First-principles data

molybdenite (molybdenum(IV) sulfide) [P6$_3$/mmc], O$_{\mathrm{S}}$-Ti$_{\mathrm{Mo}}$ associate
functional: r2SCAN meta-GGA
E$_{bind}$ ((O$_{\mathrm{S}}$-Ti$_{\mathrm{Mo}}$)$^{0}$ from O$_{\mathrm{S}}^{0}$ + Ti$_{\mathrm{Mo}}^{0}$, isolated defects minus complex): 0.38 eV
E$_{bind}$ ((O$_{\mathrm{S}}$-Ti$_{\mathrm{Mo}}$)$^{-1}$ from O$_{\mathrm{S}}^{0}$ + Ti$_{\mathrm{Mo}}^{-1}$, isolated defects minus complex): 0.34 eV
E$_{bind}$ ((O$_{\mathrm{S}}$-Ti$_{\mathrm{Mo}}$)$^{-2}$ from O$_{\mathrm{S}}^{0}$ + Ti$_{\mathrm{Mo}}^{-2}$, isolated defects minus complex): 0.27 eV

wurtzite aluminium nitride [P6$_3$mc], B$_{\mathrm{Al}}$-Ga$_{\mathrm{Al}}$ associate
functional: HSE06 hybrid DFT
E$_{bind}$ (Fermi level at the valence band maximum, isolated defects minus complex): 0.06 eV
E$_{bind}$ (Fermi level in the middle of the gap, isolated defects minus complex): 0.07 eV
E$_{bind}$ (Fermi level at the conduction band minimum, isolated defects minus complex): 0.07 eV
E$_{bind}$ (neutral pair from neutral constituents, isolated defects minus complex): 0.07 eV

h-boron nitride [P6$_3$/mmc], C$_{\mathrm{B}}$-Vac$_{\mathrm{B}}$ associate
functional: HSE06 hybrid DFT
remark: v_B can rearrange into a lower defect
E$_{bind}$ (Fermi level at the valence band maximum, isolated defects minus complex): 0.06 eV
E$_{bind}$ (Fermi level in the middle of the gap, isolated defects minus complex): 1.83 eV
E$_{bind}$ (neutral pair from neutral constituents, isolated defects minus complex): 3.69 eV

bixbyite indium sesquioxide [Ia$\bar{3}$], Vac$_{\mathrm{In}}$-Vac$_{\mathrm{O}}$ associate
functional: HSE06 hybrid DFT
remark: the host may rearrange around v_In–v_O(+2)
E$_{bind}$ (Fermi level in the middle of the gap, isolated defects minus complex): 1.33 eV

diamond cubic elemental silicon [Fd$\bar{3}$m], P$_{\mathrm{Si}}$-Zn$_{\mathrm{Si}}$ associate
functional: r2SCAN meta-GGA
E$_{bind}$ ((P$_{\mathrm{Si}}$-Zn$_{\mathrm{Si}}$)$^{0}$ from P$_{\mathrm{Si}}^{+1}$ + Zn$_{\mathrm{Si}}^{-1}$, isolated defects minus complex): 1.04 eV
E$_{bind}$ ((P$_{\mathrm{Si}}$-Zn$_{\mathrm{Si}}$)$^{-1}$ from P$_{\mathrm{Si}}^{+1}$ + Zn$_{\mathrm{Si}}^{-2}$, isolated defects minus complex): 1.31 eV

hexagonal La2O3 [P-3m1], N on O's site next to Sr on La's site
functional: HSE06 hybrid DFT
E$_{bind}$ (Fermi level in the middle of the gap, isolated defects minus complex): -0.23 eV
E$_{bind}$ (Fermi level at the conduction band minimum, isolated defects minus complex): -0.23 eV

HfZrO$_4$ (hafnium zirconate) [Pc], Al$_{\mathrm{Hf}}$-Si$_{\mathrm{Hf}}$ associate, compositionally ordered alloy
functional: HSE06 hybrid DFT
remark: the host may rearrange around Al_Hf–Si_Hf(+2); the host may rearrange around Al_Hf(+1)
E$_{bind}$ (Fermi level at the host's own trapped hole's level, isolated defects minus complex): 0.63 eV

monoclinic hafnium dioxide, S$_{\mathrm{O}}$-O$_{\mathrm{i}}$ associate
functional: r2SCAN meta-GGA
remark: S_O–O_i(+4) has rearranged away from the named sites
E$_{bind}$ ((S$_{\mathrm{O}}$-O$_{\mathrm{i}}$)$^{+4}$ from S$_{\mathrm{O}}^{+4}$ + O$_{\mathrm{i}}^{0}$, isolated defects minus complex): 3.60 eV